First-principles data

Fe9Ga2Si in I4/mmm, no. 139
functional: PET-OMat-S (machine-learned potential)
remark: without LO-TO splitting
highest-frequency Γ mode without LO–TO splitting: 339 1/cm